Simulation summary

Compound; Space group; Case; Functional; Remark; CBM effective mass [m0]
BaCl₄Sr; P4/mmm; -; PBEsol; doubtful; 0.51
F₄H₄NSc; I4/mcm; -; GLLB-SC; -; 0.65
F₃I; Cmc2₁; -; rev-vdW-DF2; -; 2.88
AlInO₃; R32; -; r2SCAN; -; 0.29
O₅Ta₂; Cmmm; +1% biaxial strain in the (001) plane; PBEsol; doubtful; 0.40
AlAs₃Ga₅P₃; Pmm2; +1% uniaxial strain along [001]; PBEsol; doubtful; 0.16
MoS₂Se₂W; P6̄m2; -; PBE+D3(BJ); -; 0.63
HfO₆Pb₂Zr; R3m; -; LDA; -; 0.33
Bi₂CaMg₂; P3̄m1; +3% uniaxial strain along [0001]; LDA (VWN); -; 0.03
Ge₄SSe₃; Pm; -; LDA; doubtful: the k-points may have missed a band edge, or a crossing of bands; 0.23
C₇Si₆Sn; R3m; -; LAK; -; 0.41
CdZnGa4O8; F-43m; -; PBEsol; -; 0.21
CdLi₂Se₄Si; I4̄; -; PBE; -; 0.27
GeHf₄O₁₆Si₂Sn; P4̄m2; +0.75% biaxial strain in the (001) plane; PBE; -; 0.69
MgO; -; -; r2SCAN; -; 0.36
GeHfO₄; P2₁/m; -; PBE; -; 0.70
monoclinic Ge₂In₂O₇; -; at 12 GPa; revPBE; -; 0.24
AlGa₂N₃; Fmm2; -; LAK; -; 0.23
ClCsO₃; Pnma; +2.4% biaxial strain in the (001) plane; r2SCAN; -; 2.07
KBiSn2O6; Amm2; -; PBE; -; 0.31
Al₂O₆PbTi; I4̄2m; -; PBEsol; -; 1.42
AgCl₆Cs₂Ga; P3̄m1; +2.4% uniaxial strain along [0001]; SCAN; -; 0.78
HgS₂Zn; P6₃mc; at 3 GPa; PBE+U; -; 0.10
Ge₂SSe; P2₁/m; -0.8% uniaxial strain along [100]; PBEsol; -; 0.24